Calculated properties

Compound & Symmetry & Functional & net spin moment [μB/atom] \\
\hline
La8Mg2P3S6 & P2/m & r2SCAN+rVV10 & 0.00 \\